baddeleyite (ZrO2), Zr-site Ni, charge +2, spin 1, about C1 symmetry, nucleus: Zr with 7 O at 2.03 to 2.38 Å, 2.38 Å from the atom with the most spin / HSE06 hybrid DFT (remark: not checked against measurements; a lower, rearranged state exists) / quadrupole interaction constant eQV_zz/h for zirconium-91 -49.9 MHz / quadrupolar asymmetry parameter ηQ 0.20